DFT results

DFT-PBEsol gives a (100)-oriented surface of tetragonal AgZnAsO4 (I-4) (12.4 Å slab) an electron affinity (EA) of 5.55 eV. MS-PBEl predicts that a (10-10)-oriented surface of hexagonal LaY2In6 (P6/mmm) (22.1 Å slab) has an E_vac − EF of 3.96 eV. DFT-HSE06 predicts that the point defect W_Mo (q = 0) (site 1 of 4) in tetragonal W3Mo5 (P4mm) (32-atom supercell) has an electronic DOS in a window of about ±0.4 eV centered on the Fermi energy of 0.404 states/eV per atom. AM05 gives Ag3SbTe4 (C2/m) an electronic DOS in a window of about ±0.4 eV centered on the Fermi energy of 0.438 states/eV per atom.